amorphous In-Ga-Zn oxide (In:Ga:Zn = 1:3:2), O atom (bonded to 1 In, 1 Ga and 1 Zn; 3.18 Å from the defect) at an O vacancy (charge 0; the missing O was bonded to 1 In, 2 Ga and 1 Zn; nearest metals In at 1.6 Å, Ga at 2.0 Å, Zn at 2.1 Å, Ga at 2.2 Å and Zn at 3.6 Å)
functional: HSE06 on r2SCAN geometries
remark: such values missed their lab check; a learned potential made the glass
nuclear quadrupole coupling constant C_Q of ¹⁷O: 4.83 MHz